Calculated properties

Pt2Au2S3 in I41/amd; r²SCAN+rVV10; net magnetic moment μ: 0.00 μB/atom
tetragonal Dy2ScS3 in I4/mmm; r²SCAN (remark: 4f moments left out); net magnetic moment μ: 0.00 μB/atom
PrBi6Te in Pm; r²SCAN (remark: 4f moments left out); net magnetic moment μ: 0.00 μB/atom
monoclinic CsAg2TaTe4 in P2; r²SCAN; net magnetic moment μ: 0.00 μB/atom
CuFeF6 in P21/c; r²SCAN+U; net magnetic moment μ: 0.00 μB/atom
orthorhombic Y2Se3 (diyttrium triselenide) in Immm; r²SCAN+rVV10; net magnetic moment μ: 0.00 μB/atom
orthorhombic Na2Cu4Hg2S5 in Fmm2; r²SCAN; net magnetic moment μ: 0.00 μB/atom
MnIrGe in P63/mmc; r²SCAN; net magnetic moment μ: 0.00 μB/atom
orthorhombic TlBiSeBr2 in Pnma; r²SCAN+rVV10; net magnetic moment μ: 0.00 μB/atom
tetragonal ScMoGe in I4/mmm; r²SCAN; net magnetic moment μ: 0.00 μB/atom
Tl3In3Se2S4 in R-3m; r²SCAN; net magnetic moment μ: 0.00 μB/atom
Li5TlS4 in R-3m; r²SCAN; net magnetic moment μ: 0.00 μB/atom